Calculated properties

With SevenNet-l3i5 (machine-learned potential), we obtain for Cu (space group Im-3m) (at 9 GPa) an enthalpy difference with respect to the hcp phase of 29.72 meV atom⁻¹.